* gas-phase reaction ReCp(C2H4)(CO)2 → ReCp(C2H4)(CO) + CO: PBE0-D3(BJ) Re-C distance to the leaving ligand in the reactant 1.894 Å, total Wiberg-Mayer bond order to the leaving ligand 1.19, relaxed force constant of the bond that breaks 406 N/m, Bader charge on the leaving ligand in the reactant -0.34 e, electronic dissociation energy to unrelaxed fragments 339 kJ/mol